Simulation summary

formula & symmetry & case & method & remark & result & lab value \\
\hline
cubic mercury(II) telluride & F$\bar{4}$3m, #216 & ε$_{biax}$ = +2.4% in the (001) plane & r2SCAN & doubtful: two programs disagree under PBEsol & lattice thermal conductivity (κ$_{xx}$ + κ$_{yy}$ + κ$_{zz}$)/3 at 300 K 1.502 W m⁻¹ K⁻¹; phonon thermal conductivity perpendicular to the c-axis at 300 K 1.516 W m⁻¹ K⁻¹; lattice thermal conductivity parallel to c (300 K) 1.476 W m⁻¹ K⁻¹; orientation-averaged phonon thermal conductivity at 300 K for isotopically pure material 1.506 W m⁻¹ K⁻¹ & HgTe (F-43m): thermal conductivity 2 W/(m K) (298 K, undoped); unstrained HgTe (F-43m): thermal conductivity 0.02 W/(cm K) \\
tetragonal LiGaS$_2$ (lithium gallium disulfide) & P$\bar{4}$m2, #115 & - & PBEsol+SOC & doubtful & harmonic mean of the directional hole effective masses 0.688 m₀ & - \\
tetragonal Ga$_4$Pb & I4/m, #87 & - & PBEsol & - & bulk modulus K 54 GPa & - \\
orthorhombic GeHfO$_8$Pb$_2$ & Immm, #71 & - & PBEsol & doubtful: the gap is so narrow that the bands may be inverted & harmonic mean of the directional hole effective masses 1.780 m₀ & - \\